Calculated properties

HSE06 hybrid DFT gives CuGeAsSe in Pmn2_1 a theoretical E_gap of 0.34 eV.
r²SCANh predicts that Sn7TaO16 in C2 has a theoretical E_gap of 0.00 eV.
HSE06 hybrid DFT predicts that NiSbS3 in C2/m has a theoretical E_gap of 0.74 eV.
HSE06 hybrid DFT gives zincblende gallium(III) nitride in F-43m a theoretical E_gap of 3.05 eV. Experimentally, it has a band gap of 3.23 eV (zincblende, direct, modulated photoreflectance).
r2SCAN meta-GGA gives HfBeSi in P6_3/mmc a theoretical E_gap of 0.00 eV.
r²SCAN+rVV10 predicts that Li2CdSiTe4 in I-4 has a theoretical E_gap of 2.00 eV.
G0W0 with spin-orbit coupling gives Ge3As2P in C2/m a theoretical E_gap of 1.47 eV.
r²SCAN+rVV10 predicts that SrV2O5 in Pmmn has a theoretical E_gap of 1.10 eV.
r²SCAN+rVV10 predicts that NiC4O4 in Pa-3 has a theoretical E_gap of 4.17 eV.
HSE06 hybrid DFT gives CuHg2InTe4 in Pmn21 a theoretical E_gap of 0.49 eV.
r2SCAN meta-GGA gives SrUO4 in R-3m a theoretical E_gap of 2.30 eV.
an optimally tuned hybrid with spin-orbit coupling predicts that Cu2Al2Te3S in C2 has a theoretical E_gap of 2.31 eV.
r2SCAN meta-GGA gives CaBe2Ge2 in P4/nmm a theoretical E_gap of 0.00 eV.
HSE06 hybrid DFT predicts that La8V7SbO32 in P1 (no spin) has a theoretical E_gap of 5.24 eV.
HSE06 hybrid DFT predicts that BaPbGeO4 in P212121 has a theoretical E_gap of 4.77 eV.
HSE06 hybrid DFT predicts that Be2PN3 in Cmc2_1 has a theoretical E_gap of 6.34 eV.
HSE06 hybrid DFT gives Lu2Se2S in Immm a theoretical E_gap of 1.67 eV.
HSE06 hybrid DFT gives LiScO2 (lithium scandate) in R-3m a theoretical E_gap of 5.65 eV.
HSE06 hybrid DFT gives neodymium orthoferrite perovskite (remark: 4f levels left out) a theoretical E_gap of 3.62 eV. Experiment gives it an optical gap of 2.06 eV (orthorhombic).
HSE06 hybrid DFT predicts that V2O3(SeO4)2 in C2/c has a theoretical E_gap of 3.74 eV.
DD-RSH-CAM with spin-orbit coupling predicts that Cu3Ta7O19 in P6_3/m has a theoretical E_gap of 3.33 eV.
DD-r²SCANH with spin-orbit coupling predicts that Ba(SCN)Cl in P2_1/m has a theoretical E_gap of 6.65 eV.
HSE06 hybrid DFT gives Y6Bi17TiO36 in P1 a theoretical E_gap of 1.32 eV.
HSE06 hybrid DFT gives Ba4CaTi5O15 in P4/mmm a theoretical E_gap of 3.20 eV.